First-principles data

* Ca3SbAs in Cmce: r2SCAN+rVV10 magnitude of e²qQ/h at the As site 41.7 MHz, highest As NQR frequency 22.0 MHz
* Nb2 O6 Sr1 in C2/m: r²SCAN magnitude of e²qQ/h at the Nb site 27.6 MHz, highest Nb NQR frequency 4.58 MHz
* CsLuP2Se7 in C2: r2SCAN+rVV10 magnitude of e²qQ/h at the Lu site 398 MHz, highest Lu NQR frequency 77.4 MHz, electric field gradient V<sub>zz</sub> at P 2.59 ×10²¹ V/m², η<sub>Q</sub>(P) 0.12
* Ag2 S4 Ti1 Tl2 in P4<sub>2</sub>/mcm: r2SCAN+rVV10 magnitude of e²qQ/h at the Ti site 8.58 MHz, highest Ti NQR frequency 1.84 MHz, electric field gradient V<sub>zz</sub> at S 5.20 ×10²¹ V/m², η<sub>Q</sub>(S) 0.61, magnitude of e²qQ/h at the S site 8.72 MHz, highest S NQR frequency 4.62 MHz
* MgVSi2O6 in C2/c: r2SCAN+U magnitude of e²qQ/h at the V site 5.24 MHz, highest V NQR frequency 1.12 MHz, electric field gradient V<sub>zz</sub> at Si -4.12 ×10²¹ V/m², η<sub>Q</sub>(Si) 0.39
* SrLa2GaN in P4/mmm: r2SCAN+rVV10 magnitude of e²qQ/h at the La site 149 MHz, highest La NQR frequency 31.8 MHz, electric field gradient V<sub>zz</sub> at Ga 1.52 ×10²¹ V/m², η<sub>Q</sub>(Ga) 0.00, magnitude of e²qQ/h at the Ga site 6.27 MHz, highest Ga NQR frequency 3.13 MHz
* MoNi6Cu in P4/mmm: r²SCAN magnitude of e²qQ/h at the Cu site 5.41 MHz, highest Cu NQR frequency 2.70 MHz
* Cu1 In2 P1 S2 in I-4m2: r²SCAN magnitude of e²qQ/h at the In site 74.0 MHz, highest In NQR frequency 11.3 MHz, electric field gradient V<sub>zz</sub> at P 1.30 ×10²¹ V/m², η<sub>Q</sub>(P) 0.00, electric field gradient V<sub>zz</sub> at S -6.02 ×10²¹ V/m², η<sub>Q</sub>(S) 0.96